Calculated properties

| Crystal | System | Theory | Remark | Result |
|---|---|---|---|---|
| α-cristobalite SiO2(101) with 4.9 single silanols per nm² | Hf atom (in C10H26HfN3; bonded to 3 N, and to 2 O of the surface) of the adsorbed product of the step O-Hf(NEt2)3* → O-Hf(NHEt)(NEt2)2* + CH2=CH2 (earlier: Hf(NEt2)4 binds at O-H and loses NEt2 as HNEt2), coverage 0.61 per nm² | HSE06 ΔSCF on r2SCAN+rVV10 geometries | its lab check passed, but had no case like this; its calibration, in a metal, may not carry over; the product may have lower forms; less sure for a transition metal in a compound | Hf 4f7/2 binding energy (referenced to the vacuum level of the adsorbate-free surface, calibrated to one measured line) 20.93 eV |
| a-Al2O3 terminated by OH at an areal density of 7.2 nm⁻² | band of the O-H stretch of OH bonded to two Al (the 2nd highest in wavenumber of 3 such; one mode per cell), 1.1 nm² supercell | DFT (PBEsol) | not checked against measurements; one small patch, and a learned potential made the glass | I_IR per cell (E ⊥ surface) 48 km/mol |